[PBEsol] titanium(III) nitride (TiN) [Fm-3m], ordered alloy formed by replacing 1 out of every 8 Ti atoms with W, neutral Ti7WN8 cell of symmetry Fm-3m, in tension along [100], other stresses relaxed (remark: not checked against measurements; earlier instabilities weren't tested; the pure host has one before its peak; too small to tell from the k-mesh's error): ideal tensile strength change (σ_alloy − σ_host)/σ_host = -0.8 %
[r2SCAN] wolfram (W) [Im-3m], ordered alloy formed by replacing 1 out of every 16 W atoms with Nb, neutral W15Nb cell of symmetry Pm-3m, in tension along [100], other stresses relaxed (remark: not checked against measurements; earlier instabilities weren't tested; too small to tell from the k-mesh's error): ideal tensile strength change (σ_alloy − σ_host)/σ_host = 0.8 %